Computed values

| formula | symmetry | case | method | remark | result |
|---|---|---|---|---|---|
| FeIr<sub>2</sub>Nb | Cmcm | - | DFT (r2SCAN) | - | average DOS within approximately ±0.2 eV of the Fermi level 0.988 states/eV per atom; spin polarization ratio near the Fermi energy -22.08 %; maximum local spin moment 2.236 Bohr magnetons |
| HfZrInAl | P4mm | - | DFT (LDA) | - | average DOS within approximately ±0.2 eV of the Fermi level 0.745 states/eV per atom; mean magnitude of the group velocity on the Fermi surface 3.931 10⁵ m/s |
| C<sub>3</sub>Nb<sub>2</sub>Ru<sub>2</sub> | C2/m | +2% biaxial strain in the (010) plane | DFT (LDA) | - | average DOS within approximately ±0.2 eV of the Fermi level 0.410 states/eV per atom |
| Ni2CuTe6 | C2/m | - | rVV10 | - | average DOS within approximately ±0.2 eV of the Fermi level 0.630 states/eV per atom; G<sub>VRH</sub> 20.22 GPa; polycrystalline Young's modulus (Hill) 53.97 GPa; Poisson's ratio (Hill) 0.335; polycrystalline longitudinal sound velocity 3.362 km s⁻¹; v<sub>t</sub> (polycrystal) 1.676 km s⁻¹ |
| CrMn<sub>3</sub>Ni<sub>2</sub> | Amm2 | at 4 GPa | SCAN | - | average DOS within approximately ±0.2 eV of the Fermi level 1.214 states/eV per atom |
| GaP<sub>2</sub>Zr<sub>6</sub> | P-62m | - | DFT (r2SCAN) | doubtful: the average over energy may be far from the value at the Fermi level itself, and can even change the other way | average DOS within approximately ±0.2 eV of the Fermi level 0.301 states/eV per atom |
| AlCu<sub>2</sub>Ga<sub>4</sub>InLa<sub>2</sub> | Pmm2 | +0.75% biaxial strain in the (100) plane | DFT (r2SCAN) | - | average DOS within approximately ±0.2 eV of the Fermi level 0.269 states/eV per atom; strain-induced change in total energy 1.179 meV per atom; mean in-plane stress σ<sub>∥</sub> (positive = tensile) 1.286 GPa |
| AlMo<sub>2</sub>Rh | P4/mmm | on the lattice of Mo2RhCo | hybrid DFT (HSE06) | - | average DOS within approximately ±0.2 eV of the Fermi level 0.328 states/eV per atom; mean magnitude of the group velocity on the Fermi surface 3.595 10⁵ m/s; G<sub>VRH</sub> 135.9 GPa; polycrystalline Young's modulus (Hill) 360.3 GPa; elastic tensor component C<sub>11</sub> 677.1 GPa; elastic tensor component C<sub>12</sub> 101.6 GPa |
| Ni<sub>2</sub>PbY | P6<sub>3</sub>/mmc | - | SCAN+rVV10 | - | average DOS within approximately ±0.2 eV of the Fermi level 0.593 states/eV per atom |
| Cr2TaMoC4 | Pmm2 | +1.5% uniaxial strain along [010], other dimensions held | DFT (r2SCAN) | - | average DOS within approximately ±0.2 eV of the Fermi level 0.482 states/eV per atom; strain-induced change in total energy 5.175 meV per atom; uniaxial stress (tension positive) 11.53 GPa |
| Ru<sub>3</sub>Si | Fm-3m | - | DFT (r2SCAN) | - | average DOS within approximately ±0.2 eV of the Fermi level 0.896 states/eV per atom; mean magnitude of the group velocity on the Fermi surface 2.699 10⁵ m/s; spin polarization ratio near the Fermi energy 29.88 %; maximum local spin moment 1.752 Bohr magnetons |
| A15 Nb<sub>3</sub>Sn | Pm-3n | +1% biaxial strain in the (001) plane | LDA (VWN) | - | average DOS within approximately ±0.2 eV of the Fermi level 1.384 states/eV per atom |
| Cu<sub>8</sub>Pd | I4/mmm | -1.2% uniaxial strain along [001] | DFT (PBEsol) | doubtful: the k-mesh, or the interpolation on it, may be too coarse | average DOS within approximately ±0.2 eV of the Fermi level 0.304 states/eV per atom |
| Ru4Co5Ni | P-6m2 | - | DFT (r2SCAN) | - | average DOS within approximately ±0.2 eV of the Fermi level 0.890 states/eV per atom; spin polarization ratio near the Fermi energy -24.39 %; maximum local spin moment 1.967 Bohr magnetons |
| C<sub>2</sub>NbSi | R3m | - | SCAN | - | average DOS within approximately ±0.2 eV of the Fermi level 0.485 states/eV per atom; mean magnitude of the group velocity on the Fermi surface 3.269 10⁵ m/s |
| AgGe<sub>2</sub>SnTe<sub>4</sub> | P2/m | - | WC | - | average DOS within approximately ±0.2 eV of the Fermi level 0.451 states/eV per atom |
| Sr2SnRuO6 | C2/m | - | optB88-vdW | - | average DOS within approximately ±0.2 eV of the Fermi level 0.489 states/eV per atom; spin polarization ratio near the Fermi energy -99.46 %; maximum local spin moment 1.329 Bohr magnetons |
| CGaTi<sub>3</sub> | Pm-3m | +3% biaxial strain in the (001) plane, other dimensions held | HSEsol+SOC | - | average DOS within approximately ±0.2 eV of the Fermi level 0.476 states/eV per atom; strain-induced change in total energy 33.15 meV per atom; mean in-plane stress σ<sub>∥</sub> (positive = tensile) 11.83 GPa |
| Cu<sub>4</sub>ScSn | F-43m | - | DFT (LDA) | - | average DOS within approximately ±0.2 eV of the Fermi level 0.661 states/eV per atom |
| CuGaPd<sub>2</sub> | P4/mmm | -1.6% biaxial strain in the (001) plane | hybrid DFT (HSE06) | - | average DOS within approximately ±0.2 eV of the Fermi level 0.152 states/eV per atom; strain-induced change in total energy 4.405 meV per atom; mean in-plane stress σ<sub>∥</sub> (positive = tensile) -3.102 GPa |
| MgZr4N5 | I4/m | - | optB88-vdW | - | average DOS within approximately ±0.2 eV of the Fermi level 0.228 states/eV per atom |
| Co<sub>4</sub>NbTi<sub>3</sub> | R-3m | - | DFT (r2SCAN) | - | average DOS within approximately ±0.2 eV of the Fermi level 0.671 states/eV per atom; spin polarization ratio near the Fermi energy 67.01 %; maximum local spin moment 1.497 Bohr magnetons |
| Al<sub>3</sub>HfPd<sub>4</sub> | R-3m | - | DFT (LDA) | - | average DOS within approximately ±0.2 eV of the Fermi level 0.478 states/eV per atom |
| AuCu<sub>3</sub>Pd | C2/c | +1.5% shear strain between [010] and [100] | hybrid DFT (HSE06) | - | average DOS within approximately ±0.2 eV of the Fermi level 0.226 states/eV per atom |
| Se<sub>4</sub>Si<sub>3</sub> | C2/m | on the lattice of Ge3Se4 | DFT (LDA) | - | average DOS within approximately ±0.2 eV of the Fermi level 0.328 states/eV per atom |
| ErMg2La | Fm-3m | - | hybrid DFT (HSE06) | doubtful | average DOS within approximately ±0.2 eV of the Fermi level 0.786 states/eV per atom; spin polarization ratio near the Fermi energy -8.09 % |
| Co<sub>3</sub>Ta | P6<sub>3</sub>/mmc | - | hybrid DFT (HSE06) | - | average DOS within approximately ±0.2 eV of the Fermi level 0.471 states/eV per atom |
| AlGaPTa<sub>6</sub> | P-6 | - | hybrid DFT (HSE06) | - | average DOS within approximately ±0.2 eV of the Fermi level 0.348 states/eV per atom |
| CoSc2O | R-3m | - | DFT (PBEsol) | - | average DOS within approximately ±0.2 eV of the Fermi level 0.680 states/eV per atom; mean magnitude of the group velocity on the Fermi surface 3.121 10⁵ m/s |
| Ca<sub>2</sub>CrO<sub>4</sub> | I4/mmm | +1.5% shear strain between [110] and [001] | DFT (PBEsol) | - | average DOS within approximately ±0.2 eV of the Fermi level 0.324 states/eV per atom; spin polarization ratio near the Fermi energy 85.37 %; maximum local spin moment 1.617 Bohr magnetons; strain-induced change in total energy 0.697 meV per atom; shear stress σ<sub>s</sub> 1.296 GPa |
| CoCu<sub>5</sub>Pd<sub>3</sub> | Imm2 | at 10 GPa | DFT (r2SCAN) | doubtful: the run may have ended in a false, metastable or unconverged electronic or spin state | average DOS within approximately ±0.2 eV of the Fermi level 0.634 states/eV per atom; spin polarization ratio near the Fermi energy -53.58 %; maximum local spin moment 2.033 Bohr magnetons |
| Ga<sub>2</sub>GdLaNi<sub>4</sub> | P-6m2 | at 4 GPa | hybrid DFT (HSE06) | - | average DOS within approximately ±0.2 eV of the Fermi level 0.457 states/eV per atom; spin polarization ratio near the Fermi energy -1.28 %; maximum local spin moment 7.072 Bohr magnetons |